DFT results

With r2SCAN meta-GGA, we obtain for palladium silicide (R3̄m) a nearest neighbours (Pd–Si) of 2.43 Å.
With r2SCAN meta-GGA, we obtain for LaCoRhSn₂ (P4/nmm) a nearest neighbours (Co–Sn) of 2.52 Å, a nearest neighbours (Rh–Sn) of 2.63 Å and a nearest neighbours (La–Co) of 3.38 Å.